CCSD(T)//ωB97X-D3(BJ) gives the gas-phase dissociation LaCl2(OiPr) → LaCl(OiPr) + Cl (remark: not checked against measurements) a bond dissociation energy at 0 K of 5.24 eV.
HSE predicts that N on O's site next to interstitial H in InGaZnO4 (P2/m) (with its cations ordered, on the O site with 2 Ga + 2 Zn neighbours at a mean 2.03 Å, net spin 1 μB at charge +1 and 0 μB at charge 0, in a metastable form at charge 0) (remark: one charge is never the lowest (negative U); the pair isn't bound at some charges; such barriers missed their lab check, and real ones can be far lower) has a classical capture barrier from the configuration-coordinate curves (electron capture at charge +1) of 0.03 eV, a Marcus capture barrier (electron capture at charge +1) of 0.04 eV, a classical capture barrier from the configuration-coordinate curves (hole capture at charge 0) of 0.05 eV and a Marcus capture barrier (hole capture at charge 0) of 0.01 eV.
HSE predicts that an O vacancy close to the o-HfO₂(100)/a-SiO₂ heterointerface (distance from interface 2 into o-HfO₂: 0.3 Å, site bonded to 2 hafnium and 1 silicon atoms) (remark: one site in one model; the defect moves or rebonds away from this site; not converged with the cell's size; this method missed its lab check) has a transition level above valence band of orthorhombic HfO2 (+2/0) of 3.83 eV, a transition level below conduction band of orthorhombic HfO2 (+2/0) of 2.20 eV, a transition level above valence band of amorphous SiO2 (+2/0) of 4.25 eV and a transition level below conduction band of amorphous SiO2 (+2/0) of 3.22 eV.
r²SCAN ΔSCF on r²SCAN+rVV10 geometries gives a surface Ti atom (bonded to 5 N, and to Cl of the adsorbate; 0.1 Å below the adsorbate-free surface's top heavy atom; one of 3 alike) beside the adsorbed product of the step ZrCl4 → ZrCl3* + Cl* on clean TiN(100) surface (surface concentration Γ = 0.86 nm⁻²) (remark: its lab check passed, but had no case like this; its calibration, in a metal, may not carry over; the product may have lower forms) a core-level Ti 2p3/2 binding energy (from the Fermi level, calibrated to one measured line) of 454.79 eV.
r²SCAN ΔSCF on r²SCAN+rVV10 geometries gives an Al atom (in C3H7AlO; bonded to O, and to 3 O of the surface) of the adsorbed product of the step O-H* + O-AlMe(OiPr)* → (O)2Al(OiPr)* + CH4 (earlier: AlMe2(OiPr) monomer binds at O-H and loses Me as CH4) on hydroxylated hexagonal La2O3(0001), with 10.0 OH per nm² (coverage 0.83 per nm²) (remark: its lab check passed, but had no case like this; one of several forms of this termination; the surface is metastable, as it has a lower form; its calibration, in a metal, may not carry over; the product may have lower forms; a little less sure, as it converged slowly) a core-level Al 2p3/2 binding energy (from the vacuum level of the adsorbate-free surface, calibrated to one measured line) of 76.61 eV.
r²SCAN+rVV10 gives the reaction O-H* + ZrCp(NMe2)3 → O-Zr(C5H5)(NMe2)2* + HNMe2 (first ligand exchange) on hydroxylated monoclinic HfO₂ (-111) with terminal OH, bridging OH and H₂O densities of 2.3, 2.3 and 2.3 nm⁻² respectively (1.31 nm² supercell) a zero-point correction to the activation barrier (from the adsorbed state) of -0.03 eV, a zero-point correction to the transition-state energy (relative to the separated reactants) of -0.01 eV, a zero-point correction to the adsorption energy before reaction of 0.02 eV and a zero-point correction to the reaction energy (from the separated reactants to the separated products) of 0.01 eV.
HSE gives Ca_Al-Ca_Al in wurtzite AlN (P6₃mc, no. 186) (charge 0, spin 1, about C1 symmetry, nucleus: Al with 4 N at 1.85 to 1.90 Å, 3.45 Å from the atom with the most spin) (remark: the isotropic part lacks core polarization) an isotropic ²⁷Al hyperfine coupling a of -15.1 MHz and an axial ²⁷Al hyperfine coupling b (A∥ = a + 2b) of 0.36 MHz.
r²SCAN+rVV10 predicts that the etch step (*Sb)2(*SbCl)GaCl → the surface without it + GaCl(g) (GaCl leaving; once the site has reacted with 1 Cl2) on clean GaSb(110) surface (1.58 nm² supercell) (remark: not checked against measurements; it's only for a move to another site) has a reaction energy (to the adsorbed products, before desorption) of 0.94 eV.
PBEsol ΔSCF on r²SCAN geometries gives Hf on Zr's site next to Sc on Zr's site in monoclinic ZrO2 (P21/c) (charge -1, atom: Hf with 7 O at 2.06 to 2.26 Å, part of the defect) (remark: such values missed their lab check, which had only other elements; the frozen core may make Hf's shifts 10 to 20% too large) a core-level Hf 4f binding-energy shift (relative to Hf on Zr's site at charge 0) of -0.18 eV.
HSE06 ΔSCF predicts that an O atom (bonded to 2 Si at 1.65 to 1.66 Å with an angle of 142°; 2.1 Å from the defect's centre; 0.1 Å into the Si0.75Ge0.25 from the Si0.75Ge0.25/SiO2 interface at the channel's upper face) at a Si dangling bond (backed by one Ge, one O and one Si) with added F (charge 0; 0.2 Å into the Si0.75Ge0.25 from the Si0.75Ge0.25/SiO2 interface at the channel's upper face) in a stack of HfO₂/SiO₂ on (001) Si₀.₇₅Ge₀.₂₅ coherently strained to silicon (remark: atoms' shifts narrowly missed their lab check; one small model of the interface; the alloy is an ordered stand-in) has a core-level O 1s binding-energy shift (relative to the same atom without the defect) of 0.18 eV.
TASK gives interstitial O near the interface of amorphous SiO2 on amorphous InGaZnO4 (1.8 Å into the amorphous SiO2 from interface 1, bonded to 2 Si at charge +2, bonded to 2 Si at charge -2) (remark: one site in one model; a metastable level in HSE06; includes a wider rearrangement of the stack; the defect moves or rebonds away from this site; not converged with the cell's size; an unsure charge correction; its depth differs with its charge; the same calculation in HSE06 missed its lab check) a transition level above valence band of amorphous InGaZnO4 (+2/+1) of 0.27 eV.
r²SCAN predicts that an O atom (bonded to 1 In and 2 Zn; 3.24 Å from the defect) at interstitial H (charge +1; as a hydroxyl; nearest metals Zn at 2.4 Å, In at 2.5 Å, Zn at 2.6 Å, Ga at 2.8 Å and Zn at 3.5 Å) in amorphous In-Ga-Zn oxide (In:Ga:Zn = 1:3:2) (remark: not checked against measurements; a learned potential made the glass; without the cell's charged background, about 0.2 eV higher per unit of positive charge; with the core hole its sign may differ) has an initial-state O 1s binding-energy shift (relative to its element's mean in the defect-free film) of -0.07 eV and an initial-state O 1s binding-energy shift (relative to the same atom without the defect) of 0.17 eV.
optB88-vdW//rev-vdW-DF2 predicts that Al(CH₃)₃ on Me-amd-precovered Rh(111) (2.5 Me-amd/nm²) (1.57 nm² cell, Me-amd: N,N'-dimethylacetamidinate) (remark: the same calculation in rev-vdW-DF2 missed its lab check on clean surfaces; an adsorbed state may be short-lived; the clean surface's cell may differ in width) has a change in adsorption energy from the clean surface (positive if weaker) of 0.60 eV.
r²SCAN+rVV10 gives a shorted capacitor of tetragonal (P4mm) PbZr0.5Ti0.5O3 (001) between Al(001) electrodes (16 cation planes thick, ending in (Zr,Ti)O2 below and PbO above, ordered alloy, fcc Al strained to fit the film, abrupt single-domain model, at the bottom electrode) (remark: this method missed its lab check; an electrode reconstructed; carriers spilled into the film in r2SCAN+rVV10, so barriers and fields reflect a pinned band edge, not the interface; includes any change in the interface's bonding) a change in the electron barrier on polarization switching (pointing away from the electrode minus toward it) of -0.87 eV and an effective screening length of -0.045 Å.
optB86b-vdW on r²SCAN geometries gives iridium diffusion by exchange with a vacancy in TaN (P-6m2, no. 187) (substituting for N, as a complex with a vacant N site) (remark: the same calculation in r2SCAN missed its lab check) an activation energy of diffusion at a fixed vacancy concentration of 2.48 eV.
PBE0-D3(BJ) on r²SCAN+rVV10 geometries gives the reaction Si-O + H2S → Si-SH + H-O of one molecule with one Si-O bond in amorphous SiO₂ containing one OH for every six silicon atoms (simulated as Si₃₆O₇₅H₆) (site selected as typical, Si–O distance 1.59 Å, first shell of 4 O for the attacked Si and 2 Si for the leaving O, Si–O–Si = 172°) (remark: the glass is a bond-switching model; the attacked bond doesn't fully break) a theoretical gap of the cell at Γ (at the transition state) of 6.23 eV and a theoretical gap of the cell at Γ (in the product) of 6.38 eV.